DFT results

Q: What does r²SCAN+rVV10 give for TiNF (P4/nmm, #129)?
A: The formation energy is -2.5 eV per atom.

Q: What does r²SCAN+U give for MnNi3O4 (Cmmm, #65)?
A: The formation energy is -1.4 eV per atom.

Task: estimate the r²SCAN result for SnScP2 (R-3m, #166).
Answer: formation energy -0.7 eV per atom

Task: estimate the HSE06 result for BiPb2TlCs4O6 (P2_1, #4).
Answer: formation energy -1.1 eV per atom